DFT results

A fluorine vacancy in triclinic Ba(AsF6)2 in #1 (site 1a at 0.89 0.35 0.21) was studied in r2SCAN+rVV10 with HSE06 band edges, where its ZPL energy for hole capture by the 0 charge state equals 4.22 eV, its relaxation energy for hole capture in charge state 0 equals 2.58 eV, its photoluminescence peak energy for radiative recombination of a valence-band hole with the defect in charge state 0 equals 1.64 eV and its emission FWHM at 300 K for hole capture in charge state 0 equals 0.95 eV.